Simulation summary

fluorosulfuryl azide (N3SO2F) (Cc, no. 9), (13-1) surface plane
functional: r2SCAN+rVV10
surface energy σ: 0.21 J/m^2

Na2ZnTiS4 (I-4, no. 82), Cu_{i}
functional: r2SCAN
relaxation volume of one Cu interstitial: -20.1 Å3
M_tot(host cell + one Cu atom) − M_tot(host cell): 1 Bohr magnetons